Simulation summary

CdSn2O5 (space group Cmcm), -4.5% biaxial strain in the (001) plane by PBE → E_strain 47.29 meV atom⁻¹, mean in-plane stress (negative in compression) -11.43 GPa